crystal; symmetry; case; functional; energy relative to the unstrained cell [meV/atom]; uniaxial stress, positive in tension [GPa]
Sr2Ni2As2N; C2/m, #12; -1% uniaxial deformation along [001]; SevenNet-l3i5 (machine-learned potential); 0.341; -0.557